Calculated properties

Cs2IrCl4Br2 (I4/mmm), (100) surface, 3.7 Å film | N12 (remark: doubtful: it includes the strain energy of another functional's geometry) | surface energy γ 0.07 J/m^2
triclinic copper(II) tungstate, (100) surface plane, 4.6-Å-thick slab | r²SCAN (remark: not the ground state) | surface energy γ 2.70 J/m^2